Calculated properties

In4N3As [#25], under 10 GPa
functional: TPSS
electronic DOS in a window of about ±0.2 eV centered on the Fermi energy: 0.102 states/eV per atom

SrPd2As2 [#129], with the lattice vectors of SrAu2As2
functional: SCAN
electronic DOS in a window of about ±0.2 eV centered on the Fermi energy: 0.530 states/eV per atom

CaBe2Ge2-type SrPt2As2
functional: DFT (PBEsol)
remark: doubtful
electronic DOS in a window of about ±0.2 eV centered on the Fermi energy: 0.619 states/eV per atom

SnCd2Se2Te [#156]
functional: PW91
electronic DOS in a window of about ±0.2 eV centered on the Fermi energy: 0.142 states/eV per atom